{"compound": "CHCCHCHCHO adsorbed on Mo(110)", "method": "detailed balance with unit sticking on rev-vdW-DF2", "remark": "this method missed its lab check on binding energies", "log10 of the desorption rate constant in s⁻¹ at 200 °C": -45.7, "log10 of the desorption rate constant in s⁻¹ at 300 °C": -34.1, "log10 of the desorption rate constant in s⁻¹ at 400 °C": -26.0}